DFT results

ThHf2B6 (P6/mmm) / r2SCAN meta-GGA / ρ_ph(300 K) along the best-conducting direction (r2SCAN) 8.27 μΩ·cm / ratio of the largest to the smallest principal resistivity calculated with r2SCAN 1.06 / ρ_ph(77 K) from Ziman's formula with r2SCAN 0.79 μΩ·cm / temperature coefficient of the phonon-limited resistivity at room temperature in r2SCAN 0.48 % per K / electron mean free time in the Drude model at room temperature 44.7 fs / r2SCAN plasma frequency 3.57 eV
Pb2SnSr (P4/mmm) / r2SCAN meta-GGA / ρ_calc 8.46 g cm⁻³ / E_compound − E_competing phases 35 meV atom⁻¹ / energy of cohesion 3.09 eV atom⁻¹ / total DOS at the Fermi energy 0.23 per eV per atom
CaH6IrLi (R3m) / r2SCAN meta-GGA / total magnetic moment per atom 0.0 μB per atom
K2Se3Sn (Cmc21) / r2SCAN+rVV10 / ρ_calc 3.67 g cm⁻³ / energy of cohesion 3.23 eV atom⁻¹; vs expt.: K2Se3Sn (triclinic, P-1): density 3.53 g/cm³ (single crystal, calculated from X-ray cell)
MgO4Rb2Sn (P2/m) / r2SCAN meta-GGA / enthalpy of formation -2.0 eV atom⁻¹
silver hexacyanoiridate (Ag3Ir(CN)6) (C2/m) / r2SCAN, of the electrons alone, at long wavelengths / refractive index n 1.809 / birefringence 0.067
YbIrIn5 (P4/mmm) / DFT (PBEsol) / energy to promote an f electron to empty band states (Hubbard-I limit) 0.2 eV
Ba2LaNbO6 (C2/m) / r2SCAN meta-GGA / ω_max(Γ) without LO-TO splitting 763 cm-1 / position of the strongest Raman peak between 120 and 400 cm⁻¹ 379 cm-1 / differential Raman cross-section per unit volume of the most intense peak between 120 and 400 cm⁻¹ 60.1 10⁻⁹ per cm and steradian / total Raman efficiency S_tot in the 120–400 cm⁻¹ window without LO lines 152.7 10⁻⁹ per cm and steradian / integrated intensity of the strongest Raman peak between 120 and 400 cm⁻¹ relative to the whole spectrum 10 %
Ga3P2Si5 (Pmma), without spin polarization / r2SCAN meta-GGA / enthalpy of formation -0.2 eV atom⁻¹
scheelite-type LuVO4 (I41/a) / r2SCAN meta-GGA / r2SCAN high-frequency relative permittivity 4.84
As2CaMg2 (P-3m1) / HSE06 hybrid DFT / theoretical E_g 1.9 eV
epsilon-vanadyl phosphate (Cc) / r2SCAN+rVV10 / total magnetic moment per atom 0.0 μB per atom
CNbRu3 (Pm-3m) / r2SCAN, for the best-conducting or the mean polarisation / lowest plasmon energy for the most conductive or the average polarisation 10.32 eV
PbLaLuS4 (Pnma) / r2SCAN meta-GGA / volume per atom 25 Å³/atom
NaBa3SbO6 (R-3c) / r2SCAN meta-GGA / enthalpy of formation -2.5 eV atom⁻¹
ClHgI (Cm) / rev-vdW-DF2 / total magnetic moment per atom 0.0 μB per atom